Calculated properties

methylated a-SiO<sub>2</sub> (SiOCH model) with 2.8 Si-CH<sub>3</sub> and 1.4 OH per nm², reaction O-[C4H12NSi]* + Ru(acac)3 → O-Ru(acac)2* + [C4H12NSi]acac (Ru(acac)3 = tris(acetylacetonato)ruthenium) at a full inhibitor layer of bis(dimethylamino)dimethylsilane (bound by SiMe2(NMe2)2 + H* → SiC4H12N* + C2H7N; 0.7 per nm²), 1.45 nm² cell, gas at 10 Pa / transition-state theory on r²SCAN+rVV10 (remark: not checked against measurements; a higher saddle may lie on the way; crowded by its periodic images; one patch of a glass that a learned potential made; the slab may have a lower form; with estimated vibrations) / log10 of the prefactor of the reaction from the adsorbed state in s⁻¹ at 250 °C 10.5 / log10(k/s⁻¹) from the adsorbed state at 250 °C -24.0
Si, hydrogen–iron complex (H<sub>i</sub>–Fe<sub>i</sub>), net spin 2 μB at charge +1 and 3 μB at charge 0, in a metastable form at charge +1 / DD-r²SCAN / configuration-coordinate difference ΔQ between the q = +1 and q = 0 equilibrium geometries 1.13 amu^½ Å / max. atomic displacement, +1/0 0.12 Å
TiN(001)/a-ZrO<sub>2</sub>/TiN(001) MIM stack with an additional O areal density of 5.2 nm⁻², interface 1 / DFT-PBEsol (remark: one small model of the interface; the same calculation in HSE06 failed its lab check) / electron Schottky barrier height at the metal/oxide interface 1.55 eV
InGaZnO<sub>4</sub> quenched into the amorphous state at 270 K ps⁻¹, O atom (bonded to 1 In, 1 Ga and 1 Zn at 1.86 to 2.06 Å), defect-free, quenched sample 2 / HSE06 on r²SCAN geometries (remark: such values missed their lab check; a learned potential made the glass) / ¹⁷O C_Q 4.06 MHz
SiClF<sub>2</sub> on Si-terminated NiSi<sub>2</sub>(111) / RPBE//rev-vdW-DF2 (remark: the same calculation in rev-vdW-DF2 missed its lab check) / ΔE<sub>f</sub> [HF(g)/SiH<sub>4</sub>(g)/HCl(g)/H<sub>2</sub>(g) reference] -3.19 eV
Al<sub>5</sub>Mo (R-3c, No. 167), complex of one Al atom on an Mo site and one Mo vacancy / r²SCAN + transition-state theory with r²SCAN vibrations (remark: this method missed its lab check on diffusion in compounds; uses lower magnetic states in which it wasn't relaxed) / log10 of the basal-plane defect diffusion coefficient in cm²/s at 300 °C -35.3
polar Pca2₁ phase of HfO<sub>2</sub> with 12.5 cat.% La and 12.5 cat.% Nb, stress-free, one quasi-random Hf24La4Nb4O64 cell, single domain, axis 1 the long one and 3 along the polarization as counted from fluorite / DFT-PBEsol (remark: not checked against measurements) / piezoelectric stress constant e33 -3.31 C/m2 / piezoelectric stress constant e31 -3.19 C/m2 / piezoelectric stress constant e32 -1.66 C/m2 / piezoelectric stress constant e15 -0.36 C/m2 / piezoelectric stress constant e24 0.89 C/m2
C6H6 adsorbed on Al-terminated Al3Ti(110) / rev-vdW-DF2 / change in zero-point energy upon adsorption 0.02 eV / net QTAIM charge on the adsorbate -0.04 e / Δφ on adsorption at 1.4 nm² per adsorbate -0.30 eV / upper end of the adsorbate's harmonic vibrational spectrum 3098 cm⁻¹
anatase TiO2 (I41/amd), Cu on Ti's site, charge +1, spin 2, about Cs symmetry, nucleus: Ti with 6 O at 1.84 to 2.28 Å, 3.32 Å from the atom with the most spin / r²SCAN on HSE06 geometries (remark: a lower, rearranged state exists) / atomic spin population (Voronoi partitioning) -0.041 electrons
free-standing (111) slab of polar orthorhombic (Pca21) ZrO<sub>2</sub> with 5 cation layers, polar axis c, with 2 × (O replaced by 2 F) on each face per 46 Å² cell / PBEsol on r²SCAN+rVV10 geometries (remark: not checked against measurements; it may have no barrier to the lower form; only metastable) / vacuum level step across the film (positive-polarization side minus negative-polarization side) -1.18 eV
4H-SiC (P6<sub>3</sub>mc, No. 186), bromine at the carbon position (BrC), 4H polytype, hexagonal (h) C site, charge +3 / DFT-HSE06 (remark: from a small supercell, whose images affect the defect strongly) / smallest eigenvalue of the on-site force-constant matrix of Br 14.9 eV/Å² / on-site force constant of Br along the intermediate principal axis 15.2 eV/Å² / Br self-force constant along the stiffest principal axis 15.2 eV/Å²
an isolated pair of neutral Pd atoms, lowest electronic state found, relative to the separate atoms / scalar-relativistic r²SCAN (remark: not checked against measurements) / potential energy of interaction with the atoms 0.8 Å apart 570.7 eV / potential energy of interaction with the atoms 0.9 Å apart 341.3 eV / potential energy of interaction with the atoms 1 Å apart 212.1 eV / potential energy of interaction with the atoms 1.1 Å apart 135.4 eV / potential energy of interaction with the atoms 1.2 Å apart 86.59 eV / potential energy of interaction with the atoms 1.3 Å apart 55.23 eV
F/Mo(100) with 10.1 F atoms nm⁻² adsorbed on the originally clean surface, reaction HF(g) → F(surface) + 1/2 H2(g), 0.79 nm² cell / rev-vdW-DF2//r²SCAN+rVV10 (remark: r2SCAN+rVV10 missed its lab check; r2SCAN+rVV10's magnetism here may be an artefact) / mean differential reaction energy over the range from zero to this coverage -1.58 eV
a-Al<sub>2</sub>O<sub>3</sub> surface covered with fluorine at 7.2 atoms/nm², reaction F* + MoOCl4 → MoOFCl4* (bound by one of its O in the place of that F), 1.11 nm² cell, gas at 10 Pa / transition-state theory on ωB97M-V//r²SCAN+rVV10 (remark: r2SCAN+rVV10 missed its lab check on sticking probabilities; includes a rearrangement of the surface; one patch of a glass that a learned potential made; the slab has a lower form; with estimated vibrations) / log10(k/s⁻¹) from the adsorbed state at 250 °C -1.6
O(ads) on Rh(111) with an existing CH<sub>2</sub>CHCH<sub>2</sub> coverage of 3.0 nm⁻², 1.01 nm² cell / RPBE//rev-vdW-DF2 (remark: the same calculation in rev-vdW-DF2 missed its lab check on clean surfaces) / E<sub>form</sub> using H<sub>2</sub>O gas and H<sub>2</sub> gas as references 0.77 eV / shift in adsorption energy vs. the clean surface (positive if weaker) 0.16 eV
amorphous In-Ga-Zn oxide (In:Ga:Zn = 1:1:2), O atom (bonded to 1 Ga and 2 Zn; 2.97 Å from the defect) at interstitial H (charge -1; as a hydroxyl; nearest metals Ga at 2.3 Å, Zn at 2.4 Å, Zn at 2.5 Å, Ga at 2.6 Å and In at 2.8 Å) / HSE06 on r²SCAN geometries (remark: such values missed their lab check; a learned potential made the glass; metals trap two of the electrons, and in HSE06 such forms are almost never as stable as charge +1; includes a lasting rearrangement of the glass) / ¹⁷O C_Q 5.38 MHz
hydrogen-terminated silicon (100) (2×1, one hydrogen per dimer atom) compared to amorphous SiO<sub>2</sub> with 4.1 OH groups per square nanometer, initial uptake of (benzene)(1,3-cyclohexadiene)ruthenium with no inhibitor, precursor at 10 Pa / transition-state theory on ωB97M-V//r²SCAN+rVV10 (no better than guessing on published processes) (remark: r2SCAN+rVV10 missed its lab check on sticking probabilities; first steps on ideal surfaces, not a film's selectivity; one patch of a glass that a learned potential made; the limits are for a further step that takes 1 s or no time; the slab has a lower form; this approach missed its lab check on selectivity; uptake on H-terminated Si may be too low; uptake on SiO2 may be too low) / lower bound on log10 of the ratio of the uptake rate on H-terminated Si to that on SiO<sub>2</sub> at 150 °C -11.2 / upper limit on the base-10 logarithm of the ratio of precursor uptake rates on hydrogen-passivated silicon versus SiO<sub>2</sub> at 150 °C -7.2
free-standing HfO<sub>2</sub> slab (parent phase: monoclinic P21/c, orientation: (001), cation layers: 8), with 2 × (O replaced by 2 F) on each face per 26 Å² cell / r²SCAN+rVV10 (remark: not checked against measurements) / effective coordination number (ECN) in cation layer 1 from the surface, top and bottom averaged 6.5 / effective coordination number (ECN) in cation layer 2 from the surface, top and bottom averaged 6.8 / effective coordination number (ECN) in cation layer 3 from the surface, top and bottom averaged 6.8 / effective coordination number (ECN) in cation layer 4 from the surface, top and bottom averaged 6.8
wurtzite AlN:Mg (12.5% of cation sites) with compensating N vacancies (4.17% of N sites), stress-free, one quasi-random Al42Mg6N46 cell / DFT-HSE06 (remark: the same calculation in r2SCAN+rVV10 missed its lab check) / electromechanical coupling coefficient k_t² 10.2 %
polar dissociation of an isolated RhH(OAc)<sub>2</sub> molecule to Rh(OAc)<sub>2</sub>⁺ and H⁻ by electron impact / PBE0-D3(BJ)//ωB97X-D3(BJ) (remark: not checked against measurements; a ground state's spin is unsure) / E<sub>th</sub> (thermochemical, 0 K) 10.41 eV
bulk solid phase of LaCl<sub>3</sub> (P63/m), etch reaction LaCl3(s) + 3 H2(g) → LaH3(g) + 3 HCl(g) / RPBE//r²SCAN+rVV10 (remark: only r2SCAN+rVV10 has a lab check's verdict) / overall reaction energy, normalised to the number of atoms removed 8.54 eV
reaction Ru(EtCp)2* → Ru(cyclo[C(CHCH3)CHCHCHCH])(EtCp)* + H* on Al-terminated RuAl(100) / harmonic transition-state theory on optB88-vdW//rev-vdW-DF2 (remark: the same calculation in rev-vdW-DF2 missed its lab check on barriers) / log10 k<sub>fwd</sub> (s⁻¹) at 200 °C 0.6 / log10 k<sub>fwd</sub> (s⁻¹) at 300 °C 2.7 / log10 k<sub>fwd</sub> (s⁻¹) at 400 °C 4.2 / base-10 logarithm of the reactive sticking coefficient at 300 °C -7.5
aqueous half-reaction [TiO(OH)3]⁻ + H2O + H⁺ + e⁻ ⇌ [Ti(OH)4(H2O)]⁻ / ωB97M-V/SMD//B3LYP-D4 with no outer waters (remark: this method missed its lab check; the method's mean absolute error on like measurements is 0.49 V) / standard reduction potential E° versus the standard hydrogen electrode -0.77 V
ZnMe2 adsorbed on hydroxylated β-Ga2O3(010), with 5.8 terminal OH and 5.8 bridging OH per nm², coverage 0.73 per nm², intact / RPBE-D3//r²SCAN+rVV10 (remark: not checked against measurements; at best metastable, as a reacted form is lower in r2SCAN+rVV10) / adsorption energy, negative when adsorption is favourable -0.62 eV